HfPd7As2 (hafnium palladium arsenide) (I4/mmm) by r2SCAN -> occupation n_5d per Hf atom 2.7, DOS-weighted average of E − EF over occupied Hf 5d states -3.65 eV, occupation n_4d per Pd atom 9.2, DOS-weighted average of E − EF over occupied Pd 4d states -3.60 eV, occupation n_4s per As atom 1.6, DOS-weighted average of E − EF over occupied As 4s states -12.25 eV
SrY4Rh5 intermetallic (P4/mmm) by r2SCAN -> occupation n_4d per Y atom 2.0, DOS-weighted average of E − EF over occupied Y 4d states -2.42 eV, occupation n_4d per Rh atom 8.5, DOS-weighted average of E − EF over occupied Rh 4d states -2.20 eV